First-principles data

* trigonal Mn2MgO8 (P-3m1), 2D form, 2L: mTASK calculated band gap 2.37 eV
* monoclinic ordered Cd0.5Hg0.5Te (P2_1/c): HSE12 calculated band gap 1.45 eV
* (110)-oriented cubic ordered Ba0.5Ca0.5Au surface (Fm-3m), film 10.7 angstroms in thickness: HSEsol calculated band gap 0.00 eV
* tetragonal Ag8Pd (I4/mmm): r²SCAN+SOC calculated band gap 0.00 eV
* LiCaSn (P-6m2): DFT-r2SCAN calculated band gap 0.00 eV
* BaAgPb6 (P4/mmm): DFT (LDA) calculated band gap 0.00 eV
* orthorhombic AuK3Br2 (Immm): DD-r²SCANH calculated band gap 5.21 eV
* orthorhombic HgBa2AsP (Cmc2_1): DFT-r2SCAN calculated band gap 0.40 eV
* chalcopyrite SnMgAs2: HSE12 calculated band gap 1.56 eV
* AsSe2 (C2/m): HSE06+D3 calculated band gap 1.14 eV
* Pd3Au4 (Immm), (010) surface, 9.8 Å film: DFT-HSE06 calculated band gap 0.00 eV
* AuWTa, (100)-oriented slab, thickness of about 8 Å, with substitution of the outermost Au by Pt: DFT-HSE06 calculated band gap 0.00 eV
* PtCoCu2Al4 (I4/mmm): HSE12s calculated band gap 0.00 eV
* (100)-oriented orthorhombic Mo2WTa surface (Immm), film 11.1 angstroms in thickness: DFT-r2SCAN calculated band gap 0.00 eV
* (10-11)-oriented rhombohedral GaIn2Sr4 surface (R-3m), film 14.3 angstroms in thickness: HSEsol calculated band gap 0.00 eV
* monoclinic ordered Al0.75Ga0.25As0.75Sb0.25 (Cm): DFT-HSE06 calculated band gap 1.19 eV